Calculated properties

According to r2SCAN meta-GGA, Au3Ca3In (Cmcm) has a G of 21 GPa and a Young's modulus of elasticity of 55 GPa. According to DD-RSH-CAM with spin-orbit coupling, HgMgO2 (R-3m) has a computed E_gap of 4.16 eV. According to HSE06 hybrid DFT, MgO3Pt (R3c) has a computed E_gap of 2.82 eV. At the HSEsol level, Al7As8BiGa8P8 (P1) shows a computed E_gap of 0.73 eV. According to r²SCAN+rVV10, AgCa2InTe4 (I-42m) has a formation energy from the elements of -0.92 eV atom⁻¹. According to r²SCAN+rVV10, the (100) surface of K5Bi4 (C2/m) has a surface energy σ of 0.23 J m-2. According to r2SCAN meta-GGA, Au2F8Sn (P-1) has a mass density of 6.72 g/cm³, an energy above the convex hull of competing phases of 15 meV per atom and an energy of cohesion of 3.30 eV atom⁻¹. At the a hydrogen-like model (on r²SCAN+rVV10's band mass) level, In_Cd in Cd3SeTe2 (Cc) (remark: a hydrogen-like estimate) shows a HSE06-calculated depth ΔE of the deepest defect level from the closer of E_c and E_v of 0.01 eV and an In donor level below the conduction band minimum (HSE06) of 0.01 eV.